We ran a mean-field microkinetic model on optB88-vdW//rev-vdW-DF2 (worse than guessing on published processes) on the MoO<sub>2</sub>Cl<sub>2</sub>/H<sub>2</sub> thermal ALD process for Mo on Mo(111) (doses: 10 Pa for 2 s then 100 Pa for 10 s, with 5 s purges) (remark: this model missed its lab check; a real surface may go on oxidising; self-limited growth, with solid MoO2 favoured) and found that its net Mo deposition per ALD cycle at 300 °C is 0.28 atoms/nm² and its net Mo deposition per ALD cycle at 400 °C is 0.16 atoms/nm².